Computed values

PBE gives Li2W3O9 [P-3m1, no. 164] (remark: doubtful: it includes the strain energy of another functional's geometry) an E_form of -2.20 eV per atom. LDA gives PbCdSe2 [Cm] (remark: doubtful) an E_form of -0.35 eV per atom.